DFT results

Crystal	Space group	System	Theory	Remark	Result	lab value
gallium tantalum oxide (GaTaO$_{4}$)	Pnc2	-	MACE-MPA-0+D3(BJ) (machine-learned potential)	-	mean atomic volume 11 Å³/atom	-
B5As2Sb3	Imm2	-	PBEsol	-	electron effective mass 0.30 m0	-
PbSe	I4/mmm	-	r²SCAN+rVV10	-	D$_{calc}$ 8.207 g/cm^3; average nearest-neighbor distance 3.067 angstrom; cell parameter a 4.338 angstrom; cell length c 6.154 angstrom; average distance from the Pb site to its 3 nearest neighbors 3.067 angstrom	PbSe (Fm-3m): density 8.1 g/cm³ (300 K)
ZnHfS$_{2}$O	Cc	-	PBEsol	-	theoretical band-gap energy 1.2 eV	-
intermetallic Mg$_{2}$ScAg	P4mm	-	PET-OMat-S (machine-learned potential)	-	bulk modulus K 52 GPa	-
intermetallic Mo$_{2}$Cu$_{3}$Ag$_{3}$	Amm2	-	MVS	-	DOS within ~0.2 eV of E$_{F}$ 0.849 states/eV per atom	-
intermetallic YSc$_{4}$	I4/mmm	-	MACE-MPA-0 (machine-learned potential)	-	mean atomic volume 26 Å³/atom	-
calcium thallium bromide (CaTl$_{2}$Br$_{4}$)	C2/m	-	TASK	-	electron effective mass 0.72 m0	-
CuAuZnSiSe4	I-4	-	HSE06	-	theoretical band-gap energy 1.4 eV	-
Zr$_{2}$TaCN	C2	cell parameters taken from Zr$_{2}$VCN	HSE06	-	theoretical band-gap energy 0.0 eV	-
strontium iron rhodium phosphide (SrFeRhP$_{2}$)	I$\bar{4}$m2	-	optB88-vdW	-	C33 105.0 GPa; C44 30.48 GPa; Poisson's ratio from the Hill-averaged bulk and shear moduli 0.282; longitudinal sound speed in the polycrystalline material 5.218 km/s; transverse wave speed c$_{T}$ in a polycrystalline solid 2.875 km/s; elastic Debye temperature θ$_{D}$ 365.9 K	-
Zr$_{2}$N$_{2}$Te	P6$_{3}$/mmc	(0001)-plane biaxial strain: +2%, cell clamped out of plane	PBEsol	without LO-TO splitting	highest Γ-point phonon frequency 581 cm⁻¹	-